Computed values

DFT-r2SCAN predicts that gallium on the boron site in a sheet of AgBSe2 (1 out of 8) (remark: doubtful) has a CBM depth below vacuum of 3.9 eV.
DFT-PBEsol gives LiSnBr3 (010) (space group P21/m, #11) (film 4.3 angstroms in thickness) a CBM depth below vacuum of 3.0 eV.